First-principles data

1. amorphous SiO<sub>2</sub> film surface with an areal OH density of 4.1/nm², reaction O-H* + Hf(OiPr)4 → O-Hf(OiPr)3* + iPrOH (Hf(OiPr)4 = tetraisopropoxohafnium), 1.45 nm² cell: optB88-vdW//r²SCAN+rVV10 (remark: r2SCAN+rVV10 missed its lab check on barriers; a lower path may exist; one patch of a glass that a learned potential made; the slab has a lower form) activation barrier (from the adsorbed state) 0.30 eV, transition-state energy (relative to the separated reactants) -1.60 eV
2. (111) surface of silicon with one F atop every top-layer Si atom, etch step (*Si)SiF3 + *Si-F → *Si + *Si + SiF4(g) (SiF4 leaving, with a neighbour's F; once the site has reacted with 2 F2), 1.15 nm² cell: rev-vdW-DF2//r²SCAN+rVV10 (remark: r2SCAN+rVV10 missed its lab check on barriers; an adsorbed atom starts beneath the surface) activation barrier 0.91 eV, reverse barrier (from the adsorbed products) 1.45 eV
3. amorphous Al2O3 with 7.2 OH per nm², reaction Hf(MeCp)2Me(OMe) → Hf(MeCp)2(OMe)* + Me* (Hf(MeCp)2Me(OMe) = methoxo(methyl)bis(methylcyclopentadienyl)hafnium), 2.22 nm² cell: HSE06-D3(BJ)//r²SCAN+rVV10 (remark: r2SCAN+rVV10 missed its lab check on barriers; includes a rearrangement of the surface; one patch of a glass that a learned potential made; the slab has a lower form) activation barrier (from the adsorbed state) 1.10 eV
4. pristine Ru(0001), reaction RuCpEt(CO)2 → Ru(C5H5)Et(CO)* + CO* (RuCpEt(CO)2 = dicarbonyl(cyclopentadienyl)(ethyl)ruthenium), 1.01 nm² cell: RPBE//r²SCAN+rVV10 (remark: r2SCAN+rVV10 missed its lab check on barriers) activation barrier (from the adsorbed state) 0.02 eV, transition-state energy (relative to the separated reactants) -0.22 eV
5. bare Si(001)-2×1 surface with one P atom occupying the closest equivalent top-layer position that has no bond to the site, reaction BH3(g) → BH2* + H* (dissociative adsorption) at the two atoms of one dimer (bare Si and bare Si), 2.36 nm² cell: RPBE//r²SCAN+rVV10 (remark: r2SCAN+rVV10 missed its lab check on barriers) activation barrier (from the adsorbed state) 0.06 eV, transition-state energy (relative to the separated reactants) -1.62 eV, reverse barrier 0.06 eV
6. β-Si<sub>3</sub>N<sub>4</sub>(0001) slab carrying 6.0 OH and 6.0 NH surface groups per nm², reaction C3H9Si* + H2O → C3H10OSi + H* at a full inhibitor layer of (dimethylamino)trimethylsilane (bound by SiMe3(NMe2) + H* → SiC3H9* + C2H7N; 2.0 per nm²), 1.50 nm² cell: HSE06-D3(BJ)//r²SCAN+rVV10 (remark: r2SCAN+rVV10 missed its lab check on layers' densities and losses; the slab has a lower form) activation barrier (from the adsorbed state) 1.55 eV, transition-state energy (relative to the separated reactants) 1.22 eV, reaction energy (from the separated reactants to the adsorbed products) -0.20 eV, reaction energy (from the separated reactants to the separated products) 0.69 eV, desorption energy of the gaseous product 0.89 eV
7. amorphous TiO<sub>2</sub> film surface with an areal OH density of 4.1/nm², reaction Ti(NMe2)4 → Ti(NMe2)3* + NMe2* (Ti(NMe2)4 = tetrakis(dimethylamido)titanium), 1.46 nm² cell: rev-vdW-DF2//r²SCAN+rVV10 (remark: r2SCAN+rVV10 missed its lab check on barriers; a higher saddle may lie on the way; one patch of a glass that a learned potential made) activation barrier (from the adsorbed state) 0.13 eV, transition-state energy (relative to the separated reactants) -1.35 eV
8. clean Si<sub>0.5</sub>Ge<sub>0.5</sub>(001)-(2×1) strained to Si (−2.0%), reaction GeH4(g) → GeH3* + H* (dissociative adsorption) at the two atoms of one dimer (bare Si and bare Si), 2.36 nm² cell: rev-vdW-DF2//r²SCAN+rVV10 (remark: r2SCAN+rVV10 missed its lab check on barriers; one random arrangement of the alloy) activation barrier (from the adsorbed state) 0.56 eV, transition-state energy (relative to the separated reactants) 0.09 eV, reverse barrier 2.13 eV, overall barrier (largest rise from any state to a later one) 0.56 eV
9. model native oxide of W: a-WO<sub>3</sub>, 4.1 OH nm⁻², reaction O-H* + Ru(EtCp)(NC4H4) → O-Ru(NC4H4)* + EtCpH (Ru(EtCp)(NC4H4) = (ethylcyclopentadienyl)(pyrrolyl)ruthenium), 1.46 nm² cell: optB88-vdW//r²SCAN+rVV10 (remark: r2SCAN+rVV10 missed its lab check on barriers; a lower path may exist; one patch of a glass that a learned potential made) activation barrier (from the adsorbed state) 1.42 eV, transition-state energy (relative to the separated reactants) -0.20 eV
10. pristine Mo(110), reaction Ru(EtCp)(dmpd) → Ru(dmpd)* + EtCp* (Ru(EtCp)(dmpd) = (2,4-dimethylpentadienyl)(ethylcyclopentadienyl)ruthenium), 1.12 nm² cell: RPBE//r²SCAN+rVV10 (remark: r2SCAN+rVV10 missed its lab check on barriers; a higher saddle may lie on the way; crowded by its periodic images; the adsorbed molecule has a nearly broken bond) activation barrier (from the adsorbed state) 1.12 eV
11. hydroxylated wurtzite ZnO(0001), with 5.6 bridging OH per nm², reaction O-GaEt2* + H2O → O-GaEt(OH)* + C2H6 (co-reactant's ligand exchange; following O-H* + GaEt3 → O-GaEt2* + C2H6; the grafted Ga is bonded to one O and one OH of the surface), 1.08 nm² cell: HSE06-D3(BJ)//r²SCAN+rVV10 (remark: r2SCAN+rVV10 missed its lab check on barriers; a higher saddle may lie on the way; the barrier may be largely the molecule's release from another site; the polar slab has an unscreened field; the saddle covers only a later part of the step) activation barrier (from the adsorbed state) 1.62 eV, transition-state energy (relative to the separated reactants) 0.20 eV, reverse barrier (from the adsorbed products) 1.49 eV
12. bare Cu(111), reaction BuCCH → C6H9* + H* (by C-H scission; BuCCH = 1-hexyne), 0.88 nm² cell: rev-vdW-DF2//r²SCAN+rVV10 (remark: r2SCAN+rVV10 missed its lab check on barriers) activation barrier (from the adsorbed state) 1.58 eV, transition-state energy (relative to the separated reactants) 0.03 eV
13. OH-covered a-HfO<sub>2</sub> with 6.7 OH nm⁻², reaction O-H* + HfCl4 → O-HfCl3* + HCl (first ligand exchange), 1.19 nm² cell: rev-vdW-DF2//r²SCAN+rVV10 (remark: r2SCAN+rVV10 missed its lab check on barriers; one patch of a glass that a learned potential made) activation barrier (from the adsorbed state) 1.03 eV, transition-state energy (relative to the separated reactants) -1.33 eV, reverse barrier (from the adsorbed products) 0.20 eV, overall barrier (largest rise from any state to a later one, desorption included) 1.14 eV
14. α-AlF3(01-12) at its sixfold site, ligand transfer F* + TiCl4 → Cl* + TiFCl3, which hands Cl to a top Al atom (originally bonded to 6 F), 1.92 nm² cell: r²SCAN+rVV10 (remark: this method missed its lab check on barriers; a higher saddle may lie on the way; a lower path may exist) activation barrier (from the adsorbed state) 1.47 eV, transition-state energy (relative to the separated reactants) -0.14 eV, reverse barrier (from the adsorbed products) 0.88 eV, overall barrier (largest rise from any state to a later one, desorption included) 1.75 eV
15. hydroxylated monoclinic-phase ZrO<sub>2</sub> (001), bridging OH site density 7.5 per nm², reaction O-H* + ZrCp(NMe2)3 → O-Zr(C5H5)(NMe2)2* + HNMe2 (first ligand exchange), 1.07 nm² cell: rev-vdW-DF2//r²SCAN+rVV10 (remark: r2SCAN+rVV10 missed its lab check on barriers) activation barrier (from the adsorbed state) 0.10 eV, transition-state energy (relative to the separated reactants) -0.85 eV, reverse barrier (from the adsorbed products) 0.23 eV
16. Ge(110) surface with all other surface sites capped by H, reaction Si2H6(g) → SiH3* + SiH3* (dissociative adsorption) at two bonded surface atoms (bare Ge and bare Ge), 1.36 nm² cell: r²SCAN+rVV10 (remark: this method missed its lab check on barriers) activation barrier (from the adsorbed state) 0.78 eV, transition-state energy (relative to the separated reactants) 0.39 eV, reverse barrier 2.38 eV, overall barrier (largest rise from any state to a later one) 0.78 eV
17. amorphous MoO3 with 4.1 OH per nm² (a model of molybdenum's native oxide), reaction O-H* + Ru(EtCp)(NC4H4) → O-Ru(NC4H4)* + EtCpH (Ru(EtCp)(NC4H4) = (ethylcyclopentadienyl)(pyrrolyl)ruthenium), 1.46 nm² cell: rev-vdW-DF2//r²SCAN+rVV10 (remark: r2SCAN+rVV10 missed its lab check on barriers; one patch of a glass that a learned potential made) activation barrier (from the adsorbed state) 1.48 eV, transition-state energy (relative to the separated reactants) 0.17 eV
18. pristine C54-TiSi<sub>2</sub>(001), reaction aniline → C6H6N* + H* (by C-H scission), 1.57 nm² cell: r²SCAN+rVV10 (remark: this method missed its lab check on barriers; includes a rearrangement of the surface; the slab has a lower form) activation barrier (from the adsorbed state) 1.38 eV
19. clean (001)-oriented Si<sub>0.25</sub>Ge<sub>0.75</sub> surface with a 2×1 surface unit cell, reaction AsH3(g) → AsH2* + H* (dissociative adsorption) at the two atoms of one dimer (bare Si and bare Si), 2.51 nm² cell: r²SCAN+rVV10 (remark: this method missed its lab check on barriers; one random arrangement of the alloy) activation barrier (from the adsorbed state) 0.63 eV, transition-state energy (relative to the separated reactants) -0.37 eV, reverse barrier 2.09 eV
20. otherwise clean (2×1)-Si(001) with a lone C atom right below the active site, reaction PH2* → PH* + H* (decomposition of an adsorbed fragment; the group's H moves to a surface Si atom that is three or more bonds from its site, and its P atom bonds to a surface Si atom that is two bonds from its site) at the two atoms of one dimer (Si-PH2 and Si-H), 2.36 nm² cell: rev-vdW-DF2//r²SCAN+rVV10 (remark: r2SCAN+rVV10 missed its lab check on barriers) activation barrier (from an intermediate) 0.78 eV, reverse barrier 1.94 eV
21. adsorbate-free AlAs(110), reaction N (adatom) + As (top layer) → N (top layer) + As (adatom) (an adatom's exchange into the top layer), 1.36 nm² cell: RPBE//r²SCAN+rVV10 (remark: not checked against measurements; a lower path may exist) activation barrier 0.23 eV, reverse barrier 1.50 eV
22. amorphous Si<sub>2</sub>N<sub>2</sub>O substrate exposing 1.7 NH<sub>2</sub>, 3.4 OH and 3.4 NH sites per square nanometer, reaction N-H* + SiMe3(NMe2) → N-SiMe3* + HNMe2 (SiMe3(NMe2) = (dimethylamino)trimethylsilane), 1.18 nm² cell: optB88-vdW//r²SCAN+rVV10 (remark: r2SCAN+rVV10 missed its lab check on barriers; its edge-sharing tetrahedra may be unusually reactive; one patch of a glass that a learned potential made; the slab has a lower form) activation barrier (from the adsorbed state) 1.16 eV, transition-state energy (relative to the separated reactants) 0.22 eV
23. clean Si<sub>0.75</sub>Ge<sub>0.25</sub>(001)-(2×1) strained to Si (−1.0%), reaction SiH4(g) → SiH3* + H* (dissociative adsorption; SiH3 goes to the Ge atom and H to the Si atom) at the two atoms of one dimer (bare Si and bare Ge), 2.36 nm² cell: r²SCAN+rVV10 (remark: this method missed its lab check on barriers; one random arrangement of the alloy) activation barrier (from the adsorbed state) 0.40 eV, transition-state energy (relative to the separated reactants) -0.05 eV, reverse barrier 1.85 eV, overall barrier (largest rise from any state to a later one) 0.40 eV
24. HfF4(100) with one added HfF4 unit, ligand transfer F* + Si(CH3)4 → CH3* + SiF(CH3)3, which hands CH3 to the added Hf atom (originally bonded to 6 F), 1.52 nm² cell: r²SCAN+rVV10 (remark: this method missed its lab check on barriers) activation barrier (from the adsorbed state) 1.47 eV, transition-state energy (relative to the separated reactants) 1.01 eV, reverse barrier (from the adsorbed products) 1.29 eV, overall barrier (largest rise from any state to a later one, desorption included) 1.47 eV